DFT results

- bare Ru(0001) surface, surface Ru atom (bonded to H and 9 Ru, and to S of the adsorbate; 0.1 Å above the adsorbate-free surface's top heavy atom) beside the adsorbed product of the step EtSH → SEt* + H* (EtSH dissociates at a bond to H), θ = 0.99 nm⁻²: PBEsol ΔSCF on r2SCAN+rVV10 geometries (remark: its lab check passed, but had no case like this; the product may have lower forms) Fermi-referenced Ru 3d5/2 XPS binding energy calibrated to a single measured peak 279.78 eV, Ru 3d5/2 CLS relative to the substrate component -0.21 eV